* freestanding (112̄0)-oriented film of wurtzite AlN (P63mc, 10 cation layers thick), after adsorption of 1 NH₃ per 27 Å² on each of the two surfaces: one-shot HSE06 on r2SCAN+rVV10 orbitals and geometries (remark: not checked against measurements; sensitive to the arrangement of H) change in ionization potential relative to the bare film (from the bulk VBM, averaged over both surfaces) -0.27 eV
* free-standing (100) nanosheet of β-Ga₂O₃ (C2/m) containing 6 layers of cations, Miller indices referred to a 12.2 × 3.0 × 5.8 Å cell, 2×1 surface cell, 2 H₂O adsorbed per 35 Å² cell on each surface: one-shot HSE06 on r2SCAN+rVV10 orbitals and geometries (remark: not checked against measurements; sensitive to the arrangement of H) change in ionization potential relative to the bare film (from the bulk VBM, averaged over both surfaces) -1.11 eV
* freestanding (001)-oriented rutile TiO₂ (P42/mnm) film 10 cation layers thick, (2×2) cell, 8 H₂O(ads)/84 Å² on each side: one-shot HSE06 on r2SCAN+rVV10 orbitals and geometries (remark: not checked against measurements; sensitive to the arrangement of H) change in ionization potential relative to the bare film (from the bulk VBM, averaged over both surfaces) 0.13 eV
* polar o-phase (Pca21) HfO₂ (011) film with 8 layers of metal ions and vacuum on both sides, polarization axis c, +1.5% applied biaxial strain, 1 OH⁻ bound to the positively poled surface and as many H⁺ to the negatively poled one per 38 Å² cell: one-shot HSE06 on r2SCAN+rVV10 orbitals and geometries (remark: not checked against measurements; sensitive to the arrangement of H) change in ionization potential relative to the bare film (from the bulk VBM, averaged over both surfaces) 0.49 eV
* a free-standing (110) film of 8 cation layers cut from monoclinic (P21/c) ZrO2, with 1 NH3 taken up on each face per 39 Å² cell: one-shot HSE06 on r2SCAN+rVV10 orbitals and geometries (remark: not checked against measurements; sensitive to the arrangement of H) change in ionization potential relative to the bare film (from the bulk VBM, averaged over both surfaces) -1.21 eV
* vacuum-separated Hf₀.₅Zr₀.₅O₂ (1̄11) slab containing 5 cation layers and constructed from the monoclinic structure (space group P21/c), Hf and Zr on alternating planes, each surface covered with 2 H₂O per 44 Å² cell: one-shot HSE06 on r2SCAN+rVV10 orbitals and geometries (remark: not checked against measurements; sensitive to the arrangement of H) change in ionization potential relative to the bare film (from the bulk VBM, averaged over both surfaces) -0.64 eV